First-principles data

compound, system, functional, remark, length of the hop over the barrier [Å], largest net move of an atom of the glass in the hop over the barrier [Å], barrier of that single hop from its shallower side (at coarser settings) [eV], barrier of that single hop from its deeper side (at coarser settings) [eV]
a-Si₄O₅N₂, "one CH4 molecule, at one cell's bottleneck, in a ring of 6 Si, 1 N and 5 O atoms, centred 1.97 Å from the nearest atom of the undisturbed glass, closest contact H to N 2.04 Å", r²SCAN+rVV10, a learned potential made the glass, 7.5, 0.2, 2.60, 3.13